crystal  system  method  remark  result
the transition state of the gas-phase silylation TiCl4 + SiH2Cl2 → Ti(SiHCl2)Cl3 + HCl  singlet path  ωB97X-D3(BJ)  -  H-Cl distance (forming bond) 1.42 Å; H-Cl Mayer bond order (forming bond) 0.58
transition state for conversion of BCl3 and NH3 into BCl2NH2 and HCl by homogeneous vapor-phase protonolysis  on the singlet potential energy surface  ωB97X-D3(BJ)  -  H-Cl distance (forming bond) 1.61 Å; H-Cl Mayer bond order (forming bond) 0.50
the transition state of the gas-phase reaction SiCl(CH3)3 + SiH3OH → Si(CH3)3(OSiH3) + HCl  singlet path; second reactant: a molecular model of a lone silanol, in its smallest model; surface modeled: silica  ωB97X-D3(BJ)  -  H-Cl distance (forming bond) 2.00 Å; H-Cl Mayer bond order (forming bond) 0.16
the reactant complex of the gas-phase reaction WCl5 + SiH(OSiH3)3 → W(Si(OSiH3)3)Cl4 + HCl  doublet; second reactant: a molecular model of a hydride; surface modeled: silica  ωB97X-D3(BJ)  -  H-Cl distance (bond that the reaction forms) 2.87 Å; H-Cl Mayer bond order (bond that the reaction forms) 0.00
the transition state of the gas-phase silylation SiH2Cl2 + SiH2Cl2 → SiH2ClSiHCl2 + HCl  singlet path  ωB97X-D3(BJ)  -  H-Cl distance (forming bond) 1.68 Å; H-Cl Mayer bond order (forming bond) 0.31
pre-reaction adduct for gas-phase formation of MoO(OC6H5)Cl3 and HCl from MoOCl4 and C6H5OH  singlet; second reactant: a molecular model of a phenolic hydroxyl; surface modeled: an oxidised carbon mask, or a resist  ωB97X-D3(BJ)  -  H-Cl distance (bond that the reaction forms) 2.78 Å; H-Cl Mayer bond order (bond that the reaction forms) 0.00
the transition state of the gas-phase reaction HfCpCl3 + SiH(OSiH3)3 → Hf(Si(OSiH3)3)CpCl2 + HCl  singlet path; second reactant: a molecular model of a hydride; surface modeled: silica  ωB97X-D3(BJ)  another of the model's groups binds in the highest saddle, which may lie too low  H-Cl distance (forming bond) 1.36 Å; H-Cl Mayer bond order (forming bond) 0.71
transition state of the gas-phase addition MoO2(acac)2 + HCl → MoO(acac)2(OH)Cl  singlet path; acac: acetylacetonate  ωB97X-D3(BJ)  -  H-Cl distance (breaking bond) 1.88 Å; H-Cl Mayer bond order (breaking bond) 0.24; Mo-Cl distance (forming bond) 3.19 Å; Mo-Cl Mayer bond order (forming bond) 0.35; H-O distance (forming bond) 1.03 Å; H-O Mayer bond order (forming bond) 0.73
MoCl5·HN(CH3)2 adduct preceding gas-phase protolysis to Mo(N(CH3)2)Cl4 and HCl  doublet state  ωB97X-D3(BJ)  -  H-Cl distance (bond that the reaction forms) 2.51 Å; H-Cl Mayer bond order (bond that the reaction forms) 0.00
the gas-phase reaction HCl + cyclo[NHSiH2NHSiH2] → NH2SiH2NHSiH2Cl  second reactant: a molecular model of a silazane ring of two Si; surface modeled: silicon nitride  ωB97X-D3(BJ)  -  H-Cl distance (reacting bond in the first reactant) 1.28 Å; H-Cl Mayer bond order (reacting bond in the first reactant) 0.99
BCl3 + SiH4 → BCl2SiH3 + HCl silylation transition state in the gas phase  on the singlet potential energy surface  ωB97X-D3(BJ)  -  H-Cl distance (forming bond) 1.49 Å; H-Cl Mayer bond order (forming bond) 0.49
transition state for the gas-phase reaction of MoCl5 with Si(OH)2(OSiH3)2 to give Mo(OSi(OH)(OSiH3)2)Cl4 and HCl  doublet path; second reactant: a molecular model of a geminal silanol; surface modeled: silica  ωB97X-D3(BJ)  -  H-Cl distance (forming bond) 1.49 Å; H-Cl Mayer bond order (forming bond) 0.58
the gas-phase reaction MoOCl4 + SiH(OSiH3)3 → MoO(Si(OSiH3)3)Cl3 + HCl  second reactant: a molecular model of a hydride; surface modeled: silica  ωB97X-D3(BJ)  -  H-Cl distance (new bond in the second product) 1.28 Å; H-Cl Mayer bond order (new bond in the second product) 0.99
the gas-phase reaction MoOCl4 + Si(OH)(OSiH3)3 → MoO(OSi(OSiH3)3)Cl3 + HCl  second reactant: a molecular model of a lone silanol; surface modeled: silica  ωB97X-D3(BJ)  -  H-Cl distance (new bond in the second product) 1.28 Å; H-Cl Mayer bond order (new bond in the second product) 0.99
gas-phase protolysis transition state [NbCl5···HN(CH3)2]‡ leading to Nb(N(CH3)2)Cl4 + HCl  on the singlet potential energy surface  ωB97X-D3(BJ)  -  H-Cl distance (forming bond) 1.40 Å; H-Cl Mayer bond order (forming bond) 0.71
transition state for conversion of NbCl5 and N2H4 into Nb(NH2NH)Cl4 and HCl by homogeneous vapor-phase protonolysis  step 2 of 2 on the singlet surface  ωB97X-D3(BJ)  -  H-Cl distance (bond that the reaction forms) 1.70 Å; H-Cl Mayer bond order (bond that the reaction forms) 0.45